DFT results

We ran r2SCAN on ordered In$_{0.875}$Al$_{0.125}$Sb (#38) (remark: doubtful: the gap is so narrow that the bands may be inverted) and found that its conduction-band effective mass is 0.02 mₑ.

We ran WC on Ir4MgZnAl2 (I4/mmm) and found that its DOS near E$_{F}$ (about ±0.2 eV) is 0.306 states/eV per atom.

When Ge2 O4 Sn1 (#12) is calculated with r2SCAN, the theoretical minimum direct energy gap is 2.740 eV.

When Y7In2Se3 (C2/m) (+3% biaxial strain in the (001) plane, other dimensions held) is calculated with PBEsol, the theoretical band-gap energy is 0.0 eV.